DFT results

Formula	Space group	Case	Functional	Remark	Result	measured
orthorhombic BaI₂	Pnma, orthorhombic	+1.5% biaxial strain in the (001) plane	DFT (PBE)	-	softest optical mode frequency at q = 0 (negative if unstable) 15.77 cm^-1	-
InN₂Y	P4/mmm, tetragonal	-2% biaxial strain in the (001) plane	DFT (r2SCAN)	-	strain energy 12.79 meV/atom; avg. in-plane stress (+ = tension) -7.535 GPa	-
Cr₄O₁₃V₂	Fmmm, orthorhombic	-	DFT (r2SCAN)	-	maximum local spin moment 2.210 μ_B	-
In6SSe2Te6	-	sheet	DFT (r2SCAN)	-	computed band gap 0.00 eV	-
Pt2Ge	Pnma	-	DFT (PBE)	-	DOS near E_F (about ±0.4 eV) 0.240 states/eV per atom	-
TiSi3O8	P3m1	+3% biaxial strain in the (10-10) plane	DFT-LDA	doubtful	m_e* 5.07 m_e	-
rutile F₂Ni	-	-	hybrid DFT (HSE06)	-	computed band gap 5.93 eV	band gap 9.0 eV
NiPdPt₂Si₄	Pm, monoclinic	-	WC	-	DOS near E_F (about ±0.2 eV) 0.277 states/eV per atom	-
GeIr₃PtSi₃	Pm, monoclinic	-	PET-OMat-S (machine-learned potential)	-	bulk modulus B 192 GPa	-
HfN₂V	P4/mmm, tetragonal	-	SevenNet-0 (machine-learned potential)	-	arithmetic mean of the Voigt and Reuss shear moduli 57.29 GPa; Young's modulus (Voigt–Reuss–Hill average) 161.1 GPa; elastic stiffness constant C11 346.6 GPa; elastic stiffness constant C12 282.4 GPa; elastic stiffness constant C13 177.0 GPa; elastic stiffness constant C33 645.4 GPa	-
Cd₆SSe₂Te₃	Cm, monoclinic	-2.25% biaxial strain in the (001) plane	DFT (PBE)	-	longest S–neighbour distance in the first coordination sphere 2.628 Å; perpendicular strain ε_⊥ along the (001) normal 2.557 %	-
ClNdO	Cmme, orthorhombic	-2% uniaxial strain along [100]	DFT (PBE)	-	unit-cell edge length a 5.548 Å; unit cell dimension b 5.700 Å; unit cell dimension c 7.034 Å; theoretical density 5.843 g/cm³; ⟨d_NN⟩ 2.583 Å; minimum first-shell distance around O 2.330 Å	-
RuAl5Cu	P-6m2	-	DFT (PBE)	doubtful: the k-mesh, or the interpolation on it, may be too coarse	average volume per atom 15.2 A^3/atom	-
GaSSeTl	-	nanosheet	HSEsol	doubtful	CBM depth below vacuum 3.93 eV	-
C₅Ge₃Si₇Sn	Pm, monoclinic	-	DFT (PBEsol)	-	average volume per atom 13.6 A^3/atom	-
L12 NbRu₃	-	-	RPBE	-	computed band gap 0.00 eV	NbRu3 (phase not stated): band gap 0 eV (a metal, no gap)
LaPb3	Pm-3m	-	MACE-MPA-0 (machine-learned potential)	-	bulk modulus B 50 GPa	-
PbSSeSn	Pm, monoclinic	-1% biaxial strain in the (001) plane	rev-vdW-DF2	-	average volume per atom 26.5 A^3/atom	-
SeTeZr	P3m1, trigonal	-	PBE+D3(BJ)	-	unit-cell edge length a 3.801 Å; unit cell dimension c 6.346 Å; theoretical density 6.229 g/cm³; ⟨d_NN⟩ 2.749 Å	-
B₂CGeHg	Pmn2₁, orthorhombic	-	PET-OMat-S (machine-learned potential)	-	average volume per atom 14.9 A^3/atom	-
TiTaRu2	P4/mmm	-0.5% uniaxial strain along [001]	DFT (PBEsol)	-	avg. transverse strain ε_T 0.234 %	-
DyNi₂Si₂	I4/mmm, tetragonal	-	PET-OMat-S (machine-learned potential)	-	average volume per atom 14.9 A^3/atom	-
CCrNTi	Pmmm, orthorhombic	-	DFT (r2SCAN)	doubtful: it includes the strain energy of another functional's geometry	enthalpy of formation -0.96 eV/atom	-
AlCHfTa	P3̄m1, trigonal	+2.4% uniaxial strain along [0001]	DFT (PBEsol)	-	computed band gap 0.00 eV	-